MgCd3S4 (Pmn2_1)
functional: HSE06
energy of formation: -0.98 eV/atom